formula  space group  system  theory  remark  E$_f$ [eV]
Ti$_3$Mo$_2$Cu  P4/mmm, tetragonal  neutral v$_{\mathrm{Mo}}$, 24-atom cell, from the pure elements  r2SCAN  -  1.9
InCrS$_3$  -  neutral v$_{\mathrm{S}}$ (next to 1 Cr and 2 In) in a sheet, 20-atom cell, from the pure elements  r2SCAN  -  1.8
Y$_3$Pt$_2$Zn$_9$  C2/m, monoclinic  neutral v$_{\mathrm{Y}}$ (next to 2 Pt and 14 Zn), 28-atom cell, from the pure elements  r2SCAN  -  3.4
Ga$_5$AlN$_3$Sb$_3$  Cm, monoclinic  neutral O$_{\mathrm{i}}$, 36-atom cell, from the pure elements  LAK  doubtful: it includes the strain energy of another functional's geometry  -2.8
TiIrGe  Pnma, orthorhombic  neutral v$_{\mathrm{Ge}}$, 24-atom cell, from the pure elements  r2SCAN+SOC  doubtful: it includes the strain energy of another functional's geometry  2.2
Pt3Te8  R-3  neutral Te vacancy (2-fold site), 33-atom cell, Te-rich  r2SCAN+D3(BJ)  doubtful: it includes the strain energy of another functional's geometry  1.3
Tl$_2$HgSiSe$_4$  I$\bar{4}$2m, tetragonal  neutral Si$_{\mathrm{Hg}}$, 32-atom cell, from the pure elements  HSE06  doubtful: it includes the strain energy of another functional's geometry  1.0
SrAuAs  P$\bar{6}$m2, hexagonal  neutral As$_{\mathrm{Au}}$, 24-atom cell, from the pure elements  vdW-DF2  doubtful: it includes the strain energy of another functional's geometry  1.2
ordered AlP$_{0.5}$As$_{0.5}$  C2, monoclinic  neutral As$_{\mathrm{Al}}$ (next to 1 As and 3 P), 36-atom cell, from the pure elements  HSE06  doubtful: it includes the strain energy of another functional's geometry  3.1
Ba$_3$ScBi$_2$O$_9$  P$\bar{3}$m1, trigonal  neutral v$_{\mathrm{Bi}}$, 30-atom cell, from the pure elements  r2SCAN+rVV10  doubtful: it includes the strain energy of another functional's geometry  9.0
KCuH$_2$  I$\bar{4}$2d, tetragonal  neutral v$_{\mathrm{H}}$, 32-atom cell, from the pure elements  r2SCAN  -  1.5
Hg3ZnS4  P-43m  neutral S vacancy, 32-atom cell, from the pure elements  HSE06  doubtful: it includes the strain energy of another functional's geometry  1.8
PbHgZn$_2$Te$_4$  Pmm2, orthorhombic  neutral Pb$_{\mathrm{i}}$, 32-atom cell, from the pure elements  PET-OMat-S (machine-learned potential)  -  1.2
TaCoAl$_5$  P4/mmm, tetragonal  neutral Ta$_{\mathrm{Al}}$ (12-fold site), 28-atom cell, from the pure elements  PET-OMat-S (machine-learned potential)  -  -0.1
NpCuPO  P4/nmm  neutral O vacancy, 32-atom cell, from the pure elements  r2SCAN  doubtful: it includes the strain energy of another functional's geometry  4.0
Mo$_6$IrPt  Pm$\bar{3}$, cubic  neutral v$_{\mathrm{Mo}}$, 32-atom cell, from the pure elements  PBEsol  -  2.4